Computed values

| crystal | symmetry | case | theory | remark | result | expt. |
|---|---|---|---|---|---|---|
| GeSb2B6N6Te | P3, no. 143 | - | HSE06 with spin-orbit coupling | - | HSE06+SOC band gap 0.49 eV; VBM spin splitting (HSE06) 246 meV; HSE06 spin splitting at the conduction band minimum 6 meV; HSE06 k-linear spin-splitting coefficient at the CBM 0.49 eV Å; HSE06 Rashba fraction of the CBM spin texture 100 %; HSE06 single-axis weight of the spin polarisation at the bottom of the conduction band 50 % | - |
| LiC5 | Cmmm, no. 65 | spin-orbit: if heavy | r2SCAN with the coupling to phonons | - | r2SCAN electronic specific heat coefficient γ, including any spin-orbit correction 3.20 mJ/(mol K²) | - |
| Tl2CaS2 | R-3m, no. 166 | - | DFT-HSE06 | - | HSE06 conduction-band complexity factor 3.8; HSE06 electron effective mass along the lightest direction 0.92 m₀; me* (HSE06, heaviest direction) 1.22 m₀; minimum vertical separation between the two lowest conduction bands near the CBM (HSE06) 0.63 eV; assured Fermi surface complexity factor for electrons from HSE06 3.8; assured electron density-of-states effective mass (HSE06) 2.44 m₀ | - |
| Bi2SbS3 | P-3m1, no. 164 | - | vdW-DF-cx | - | volume per atom 26.3 A^3/atom | - |
| Ga4As3P | P-43m, no. 215 | - | DFT-r2SCAN | - | shear modulus of elasticity 50 GPa; modulus of elasticity in tension 123 GPa | - |
| PbSb2Te4 | R-3m, no. 166 | - | r2SCAN+rVV10 | - | compression modulus 33 GPa | - |
| CaV4O11 | C2/m, no. 12 | - | DFT-r2SCAN | - | shear modulus of elasticity 23 GPa; modulus of elasticity in tension 56 GPa | - |
| LiY6Al3Se14(10-10) slab | P3, no. 143 | - | r2SCAN+rVV10 | - | surface energy per unit area 0.75 J m⁻² | - |
| Mg6Ti3O5N4 | P-3m1, no. 164 | - | DFT-r2SCAN | - | net magnetization 0.00 μ_B/atom | - |
| HgBeTe2 | I-42d, no. 122 | carriers: holes | PBEsol, with the gap widened to HSE06's | - | optical dielectric constant ε∞ with the gap opened to match HSE06 9.1; static dielectric constant with the band gap corrected to the HSE06 value 13.1 | - |
| SiO2(100) slab | I-42d, no. 122 | - | DFT-r2SCAN | - | surface energy per unit area 1.34 J m⁻² | SiO2 (amorphous): mean surface energy 0.259 J/m² (296 K, heat of solution) |
| Cs3BaZrSbTe3 | P21/c, no. 14 | - | DFT-r2SCAN | - | formation energy -1.23 eV atom⁻¹ | - |
| K2Cd3Te4 | Pnma, no. 62 | temperature: 300, mass of: K, mass: 204.4 | Boltzmann equation in r2SCAN+rVV10, with K's mass set to 204.4 | - | average lattice thermal conductivity at 300 K (BTE, r2SCAN) with the atomic mass of one element changed 0.37 W/(m·K); largest principal value of the r2SCAN BTE lattice thermal conductivity tensor at 300 K with the mass of one element artificially altered 0.41 W/(m·K); minimum over directions of the lattice thermal conductivity κl at 300 K from r2SCAN Boltzmann transport with mass substitution on one element 0.31 W/(m·K); lattice thermal conductivity anisotropy κ_max/κ_min at 300 K with one element's mass changed (BTE, r2SCAN) 1.32; orientationally averaged lattice thermal conductivity κl at 300 K with monoisotopic elements and mass substitution on one species (Peierls–Boltzmann equation, r2SCAN) 0.37 W/(m·K); average phonon linewidth-to-frequency ratio at 300 K from the r2SCAN Boltzmann transport equation with the mass of one element modified 4.50 % | - |
| Tm2Mo2O7 | Cmc21, no. 36 | - | r2SCAN+U | - | ρ 7.70 g/cm^3; energy relative to the most stable decomposition products 185 meV per atom | - |
| chalcopyrite CuBTe2 | - | - | an optimally tuned hybrid (PBE-based, with a spin-orbit correction) | - | calculated smallest vertical gap minus fundamental gap at the optimally tuned hybrid level 0.00 eV | - |
| Y4Mg3In14Sn3N24 | Cm, no. 8 | - | Boltzmann equation in r2SCAN | - | coherence fraction κC/(κP + κC) at 300 K from r2SCAN BTE calculations 2.00 %; mean phonon Γ/ω at 300 K (r2SCAN BTE) 0.50 %; isotropically averaged lattice contribution to the thermal conductivity for a crystallite size of 50 nm at 300 K (DFT, r2SCAN) 5.5 W/(m·K) | - |
| HgZnSe2 | Pna21 | (320) surface | DFT-r2SCAN | - | surface energy per unit area 0.24 J m⁻² | - |
| LiGa6Si | R-3m | temperature: 900, bands: hse06, carriers: holes, doping: 19 | perturbation theory (r2SCAN) | - | electronic relative permittivity εel provided to AMSET 20.4 | - |
| Ba2AuSn16 | Fd-3m | - | DFT-r2SCAN | - | ρ 5.64 g/cm^3; energy relative to the most stable decomposition products 45 meV per atom; atomisation energy per atom 3.35 eV atom⁻¹; Fermi-level density of states 0.18 per eV per atom | - |
| FeW2O6 | Immm | - | DFT-r2SCAN | - | ρ 8.18 g/cm^3; energy relative to the most stable decomposition products 123 meV per atom; atomisation energy per atom 6.14 eV atom⁻¹; Fermi-level density of states 0.47 per eV per atom | - |
| Cu2Ti3Nb2O12 | P21/c, no. 14 | no spin | DFT-HSE06 | - | calculated electronic band gap 1.88 eV | - |
| TlDySe2 | R-3m, no. 166 | - | DFT-HSE06 | 4f levels left out | calculated direct gap Eg^dir 2.52 eV; calculated SOC-corrected band gap 1.62 eV | - |
| Sr2TiTa2WO12 | P3, no. 143 | - | DFT-HSE06 | - | static dielectric constant κ 18.0 | - |
| Li4MgTe3 | R-3m, no. 166 | - | r2SCAN+rVV10 | - | shear modulus of elasticity 19 GPa; modulus of elasticity in tension 49 GPa | - |